r2SCAN predicts that O at a vacancy of Au near Au on Al's site in monoclinic AuAl (#11) (replacing one 2e Al atom whose nearest neighbor is Au at 2.59 Å, cell with β = 92°) has an off-site displacement of O relative to the nearest Au site of the defect-free lattice of 1.32 angstrom.